{"formula": "gaseous AlCl3(PH3)", "case": "name: trichloro(phosphine)aluminium", "xc": "ωB97X-D3(BJ)", "ZPE [eV]": 0.887, "harmonic frequency of the softest vibrational mode [cm-1]": 65, "maximum harmonic vibrational wavenumber [cm-1]": 2549}
{"formula": "gaseous ZrCpF⁺", "case": "doublet, cation of: (cyclopentadienyl)fluorozirconium", "xc": "ωB97X-D3(BJ)", "ZPE [eV]": 2.339}